DFT results

r²SCAN+rVV10 run on amorphous SiOₓ with x = 1.75 (modelled as Si40O70), reaction Si-Si + NH3 → Si-NH2 + H-Si of one molecule with one Si-Si bond, at one 2.31 Å bond picked as typical, with the attacked Si bonded to 3 O and 1 Si, and the leaving Si to 3 O and 1 Si at angles of 104°, 112° and 113° to the bond, with the molecule beside it, before it reacts (remark: the glass is a bond-switching model; other bonds change too) finished: separation between the attacked Si and the departing Si = 2.29 Å, distance of the molecule's nitrogen atom from the attacked silicon atom = 3.06 Å, d(N_molecule–H_transferred) = 1.02 Å, Si···H distance (leaving atom to transferred atom) = 6.12 Å